According to SevenNet-l3i5 (machine-learned potential), CoGeNiSi in P2$_1$, No. 4 has a lowest optical phonon at the zone centre (negative if imaginary) of 102.0 cm⁻¹. According to GGA-PBE, Al$_2$AsSb in R3m, No. 160 has a lowest optical phonon at the zone centre (negative if imaginary) of 59.87 cm⁻¹. At the GGA-PBE level, Cd$_3$Hg$_2$SeTe$_4$ in I$\bar{4}$m2, No. 119 shows a lowest optical phonon at the zone centre (negative if imaginary) of 19.68 cm⁻¹. According to PET-MAD-S 1.6 (machine-learned potential), C$_5$Ta$_4$Zr in C2/m, No. 12 has a lowest optical phonon at the zone centre (negative if imaginary) of 78.44 cm⁻¹.